## wurtzite AlN (P63mc), Zr on Al's site next to interstitial H, charge -1, spin 1/2, about Cs symmetry
HSE results
sum of Al atomic spin populations: 0.18 electrons
sum of H atomic spin populations: 0.07 electrons
sum of N atomic spin populations: 0.23 electrons
sum of Zr atomic spin populations: 0.52 electrons